When Cd on Si's site at the Lomer edge dislocation in Si [Fd-3m] (Burgers vector 1/2⟨110⟩, line along ⟨110⟩, glide plane (001), core structure: 5/7 ring, one defect per 15.4 Å of line) is calculated with dielectric-dependent r²SCAN hybrid on r²SCAN geometries (remark: the same calculation in r2SCAN missed its lab check; the crystal between the cell's cores is strongly sheared), the dislocation binding energy of the defect with charge -1, positive if attractive is 1.82 eV. When Cr on Al's site at the threading edge (a-type) dislocation in AlN [P63mc] (Burgers vector 1/3⟨11-20⟩, line along [0001], glide plane (1-100), core structure: 4 ring, one defect per 10.0 Å of line) is calculated with HSE06 on r²SCAN geometries (remark: the same calculation in r2SCAN missed its lab check in Si; the clean core has a lower form, which was corrected for), the dislocation binding energy of the defect with charge 0, positive if attractive is 2.00 eV, the dislocation binding energy of the defect with charge +1, positive if attractive is 0.69 eV and the dislocation binding energy of the defect with charge -1, positive if attractive is 2.57 eV.